With r2SCAN+rVV10, we obtain for K4TlCe3Se8 in R-3m a density of states at the Fermi level with spin-orbit coupling of 0.98 per eV per atom. Calculations on trigonal Ti4Pt2Cu3 in P-3m1 with r²SCAN yield a density of states at the Fermi level with spin-orbit coupling of 0.72 per eV per atom and a cohesion energy calculated with SO coupling of 4.97 eV atom⁻¹.